Calculated properties

Ru (Fm-3m), compressive loading in the [100] direction, uniaxial stress state
functional: r2SCAN
remark: run without spin, though a magnetic state lies lower at the highest stress
distance between the Ru-Ru neighbours that the load stretches most (at 0% compressive strain): 2.676 Å
distance between the Ru-Ru neighbours that the load stretches most (at 0.8% compressive strain): 2.683 Å
distance between the Ru-Ru neighbours that the load stretches most (at 2% compressive strain): 2.695 Å
distance between the Ru-Ru neighbours that the load stretches most (at 4% compressive strain): 2.714 Å
distance between the Ru-Ru neighbours that the load stretches most (at 6% compressive strain): 2.733 Å
distance between the Ru-Ru neighbours that the load stretches most (at 8% compressive strain): 2.755 Å